{"compound": "near-interface V_N, Si₃N₄ on the polar faces of Al₀.₂₅Ga₀.₇₅N", "system": "3.7 Å into the amorphous Si3N4 from interface 2, the N face, (000-1), of Al0.25Ga0.75N against Si3N4, at a site bonded to 3 Si", "method": "TASK", "remark": "one site in one model; includes a wider rearrangement of the stack; the carrier is trapped on other atoms nearby; not converged with the cell's size; the same calculation in HSE06 missed its lab check", "transition level above valence band of Al0.25Ga0.75N (0/-1) [eV]": 1.49}
{"compound": "an O vacancy near the interface of Al2O3 on Al0.25Ga0.75N(0001)", "system": "1.1 Å into the amorphous Al2O3 from interface 1, the Ga face, (0001), of Al0.25Ga0.75N against Al2O3, at a site bonded to 2 Al + 1 Ga", "method": "HISS", "remark": "one site in one model; a lower structure may be missing; the same calculation in HSE06 missed its lab check", "transition level above valence band of Al0.25Ga0.75N (+2/0) [eV]": 3.19}